First-principles data

r²SCAN ΔSCF on r²SCAN+rVV10 geometries predicts that a surface Ga atom (bonded to 5 O; 4.4 Å below the adsorbate-free surface's top heavy atom) beside reacted H2S (split into SH (on Zn) and H (on O)) on a-InGaZnO₄ (6.9 OH/nm²) (coverage 0.86 × 10¹⁴ cm⁻²) (remark: its lab check passed, but had no case like this; one small patch, and a learned potential made the glass; the surface is metastable, as it has a lower form; its calibration, in a metal, may not carry over; other products may be lower) has a BE(Ga 2p3/2) relative to E_vac of the surface prior to adsorption (single-line experimental calibration) of 1121.84 eV.